DFT results

* Cu₂TlSe₂ in I4/mmm, cell parameters taken from Cu₂TlTe₂: DFT (PBEsol) electronic DOS in a window of about ±0.2 eV centered on the Fermi energy 0.447 states/eV per atom
* HfTa₃N₄ in P6̄m2: WC electronic DOS in a window of about ±0.2 eV centered on the Fermi energy 0.195 states/eV per atom
* Ti₃IrSi₄ in Pm, ε = -3% along [001], all other strain components zero: DFT (PBEsol) electronic DOS in a window of about ±0.2 eV centered on the Fermi energy 0.521 states/eV per atom, strain energy 8.996 meV per atom, uniaxial stress (tension positive) -7.049 GPa
* β′-AgZn: DFT (PBE) electronic DOS in a window of about ±0.2 eV centered on the Fermi energy 0.247 states/eV per atom, ⟨v_F⟩ 14.57 10⁵ m/s